| Formula | Theory | Remark | Result |
|---|---|---|---|
| gas-phase abstraction reaction of AlH(CH3)2 with CH3 to give AlH(CH2)(CH3) and CH4 | PBE0-D3(BJ)//ωB97X-D3(BJ) | the same calculation in ωB97M-V missed its lab check on activation energies | activation enthalpy at 298 K (from separated reactants, doublet path) 30.1 kJ/mol |
| the gas-phase reaction Mg(OMe)2 + H2O → Mg(OH)(OMe) + MeOH | ωB97M(2)//PBE0-D3(BJ) | not checked against measurements; the saddle lies below the separated products; the reactants first form a complex; the barrier from the reactants' complex may be much higher | activation enthalpy at 298 K (one step, from separated reactants) -79.0 kJ/mol |
| the gas-phase reaction SiMe3(O2CH) → SiHMe3 + CO2 | ωB97M-V//PBE0-D3(BJ) | not checked against measurements | activation enthalpy at 298 K (one step) 234.9 kJ/mol; Gibbs energy of activation at 298 K and 1 bar (one step) 237 kJ/mol; Gibbs energy of activation at 500 K and 1 bar (one step) 238 kJ/mol; Gibbs energy of activation at 700 K and 1 bar (one step) 240 kJ/mol |
| the gas-phase reaction MoOBr3 + SiH4 → Mo(O)HBr2 + SiH3Br | ωB97M-V//PBE0-D3(BJ) | not checked against measurements | activation enthalpy at 298 K (one step, from separated reactants) 52.4 kJ/mol; Gibbs energy of activation at 298 K and 1 bar (one step, from separated reactants) 98 kJ/mol; Gibbs energy of activation at 500 K and 1 bar (one step, from separated reactants) 129 kJ/mol; Gibbs energy of activation at 700 K and 1 bar (one step, from separated reactants) 160 kJ/mol |